When the Al2GaPSb2(100) surface in #44 (film 8.4 angstroms in thickness) is calculated with DFT (LDA), the electron affinity is 4.33 eV.
We ran HLE16 on the (010) surface of Pb3CdSSe3 in Cm (8.4 Å film) and found that its electron affinity is 3.64 eV.
When the ordered MgS0.5Se0.5(100) surface in #59 (film 3.8 angstroms in thickness) is calculated with DFT (r2SCAN), the electron affinity is 3.14 eV.
We ran r2SCAN+rVV10 on the ZrBa2Li2S5(010) surface in #12 (film 8.0 angstroms in thickness) and found that its electron affinity is 2.67 eV.
When the (11-20) surface of KLaS2 in R-3m (12.7 Å film) is calculated with r2SCAN+D3(BJ), the electron affinity is 1.87 eV.
We ran HSE12+SOC on the barium fluosilicate(110) surface in #225 (film 12.1 angstroms in thickness) and found that its electron affinity is 1.93 eV.
When the Ag2AsSe3(100) surface in #44 (film 9.1 angstroms in thickness) is calculated with DFT (PBEsol), the electron affinity is 4.77 eV.
When a neutral Se vacancy (next to 2 Hf and 1 Sn) in a sheet of HfSn2S2Se4 (27-atom cell) is calculated with SCAN+rVV10, the electron affinity is 5.32 eV.
We ran r2SCAN+rVV10 on a sheet of Bi2Se2Te (remark: doubtful) and found that its electron affinity is 4.46 eV.
When the NaGeP(11-20) surface in #186 (film 7.2 angstroms in thickness) is calculated with DFT (PBEsol), the electron affinity is 3.09 eV.
When a two-dimensional crystal of Mo3S5Te in #8 (2-layer slab) is calculated with HSE06+D3 (remark: doubtful), the electron affinity is 3.50 eV.
When the (110) surface of Ca5S4Se in C2/m (7.6 Å film) is calculated with hybrid DFT (HSE06), the electron affinity is 2.18 eV.
We ran DFT (PBEsol) on the GaInTe3(001) surface in #14 (film 5.5 angstroms in thickness) and found that its electron affinity is 3.98 eV.
When the (100) surface of Fr2AsOF5 in I4mm (9.5 Å film) is calculated with HISS, the electron affinity is 1.74 eV.
When the silyl rubidium(100) surface in #11 (film 13.8 angstroms in thickness) is calculated with HISS+SOC, the electron affinity is 1.59 eV.
We ran DFT (PBEsol) on the Ga2InAs2Sb(100) surface in #119 (film 4.2 angstroms in thickness) and found that its electron affinity is 4.07 eV.